First-principles data

CoPd2S4 [Imma] by r2SCAN -> formation energy -0.4 eV per atom
Ba₂PdGa₇ [P-4m2, No. 115] by r2SCAN -> formation energy -0.5 eV per atom